LaPtAlGe<sub>2</sub> in I4mm, #107
functional: r2SCAN
maximum ρλ over the transport axes: 21.6 ×10⁻¹⁶ Ω m²

ScV2 in I4/mmm
functional: r2SCAN
maximum ρλ over the transport axes: 18.3 ×10⁻¹⁶ Ω m²

La<sub>6</sub>MgGa<sub>2</sub> in Immm, #71
functional: r2SCAN
maximum ρλ over the transport axes: 40.4 ×10⁻¹⁶ Ω m²
transport spin polarisation: 4 %

Mg<sub>2</sub>Au<sub>8</sub>Zn in Immm, #71
functional: r2SCAN
maximum ρλ over the transport axes: 18.8 ×10⁻¹⁶ Ω m²

PtAu<sub>2</sub>Zn<sub>8</sub> in C2/m, #12
functional: r2SCAN
maximum ρλ over the transport axes: 13.2 ×10⁻¹⁶ Ω m²

Sc<sub>5</sub>FeZn<sub>4</sub> in P4/mmm, #123
functional: r2SCAN
maximum ρλ over the transport axes: 39.7 ×10⁻¹⁶ Ω m²

Ba<sub>2</sub>Mg<sub>3</sub>Ge<sub>4</sub> in C2/m, #12
functional: r2SCAN
maximum ρλ over the transport axes: 74.8 ×10⁻¹⁶ Ω m²

Sc3Cu2 in P4/mmm
functional: r2SCAN
maximum ρλ over the transport axes: 81.1 ×10⁻¹⁶ Ω m²

Ti3V2Ga6 in Pmmn
functional: r2SCAN
maximum ρλ over the transport axes: 32.4 ×10⁻¹⁶ Ω m²

LaYNi<sub>2</sub>Ga<sub>2</sub> in P-3m1, #164
functional: r2SCAN
maximum ρλ over the transport axes: 14.3 ×10⁻¹⁶ Ω m²

CePdGa<sub>6</sub> in P4/mmm, #123
functional: r2SCAN
maximum ρλ over the transport axes: 33.8 ×10⁻¹⁶ Ω m²
transport spin polarisation: -18 %

La6Mg2CoN in I4/m
functional: r2SCAN
maximum ρλ over the transport axes: 33.6 ×10⁻¹⁶ Ω m²

Mg<sub>3</sub>RhCu<sub>2</sub> in P4/mmm, #123
functional: r2SCAN
maximum ρλ over the transport axes: 11.3 ×10⁻¹⁶ Ω m²

Sc<sub>4</sub>MgPdCu<sub>2</sub> in R-3m, #166
functional: r2SCAN
maximum ρλ over the transport axes: 18.1 ×10⁻¹⁶ Ω m²

SiB<sub>6</sub> in R-3m, #166
functional: r2SCAN
maximum ρλ over the transport axes: 86.7 ×10⁻¹⁶ Ω m²
transport spin polarisation: -24 %

NpPt<sub>3</sub> in P6<sub>3</sub>/mmc, #194
functional: r2SCAN
maximum ρλ over the transport axes: 69.9 ×10⁻¹⁶ Ω m²
transport spin polarisation: -11 %

ScMgRu in Cmcm
functional: r2SCAN
maximum ρλ over the transport axes: 18.4 ×10⁻¹⁶ Ω m²

La<sub>2</sub>Ni<sub>2</sub>Zn in Cmmm, #65
functional: r2SCAN
maximum ρλ over the transport axes: 20.1 ×10⁻¹⁶ Ω m²

Hf<sub>4</sub>Fe<sub>3</sub>Ir in Pmmm, #47
functional: r2SCAN
maximum ρλ over the transport axes: 22.0 ×10⁻¹⁶ Ω m²

TiFe<sub>2</sub>Pd<sub>9</sub> in P4/mmm, #123
functional: r2SCAN
maximum ρλ over the transport axes: 30.4 ×10⁻¹⁶ Ω m²
transport spin polarisation: 42 %

Zr<sub>2</sub>Ti<sub>4</sub>C<sub>3</sub>As<sub>3</sub> in C2/c, #15
functional: r2SCAN
maximum ρλ over the transport axes: 14.5 ×10⁻¹⁶ Ω m²

Ti<sub>2</sub>VCo<sub>3</sub> in P-3m1, #164
functional: r2SCAN
maximum ρλ over the transport axes: 14.5 ×10⁻¹⁶ Ω m²
transport spin polarisation: 42 %

Ca<sub>2</sub>RhAu<sub>3</sub>Ga<sub>4</sub> in P-4m2, #115
functional: r2SCAN
maximum ρλ over the transport axes: 38.0 ×10⁻¹⁶ Ω m²

V<sub>2</sub>WSi<sub>2</sub> in P4/mbm, #127
functional: r2SCAN
maximum ρλ over the transport axes: 18.7 ×10⁻¹⁶ Ω m²